Computed values

compound	symmetry	system	method	result	observed
gallite (copper gallium sulfide)	-	(110) surface plane, 3.8 Å thick	GLLB-SC	calculated band gap 3.8 eV	bulk CuGaS2 (chalcopyrite, I-42d): band gap = 2.54 eV (single crystal, 10 K, A-exciton series limit, E parallel c, exciton reflectivity spectra)
Ge1 Si1 Ti1(010) surface	Fdd2, orthorhombic	6.5 Å thick	PBEsol	mean distance to the nearest neighbour 2.591 Å; distance between the film's outermost nuclei 4.542 Å; shortest distance between two atoms 2.557 Å	-